| compound | space group | functional | calculated energy gap [eV] |
|---|---|---|---|
| WMo4Ta | Amm2, no. 38 | DFT-PBEsol | 0.00 |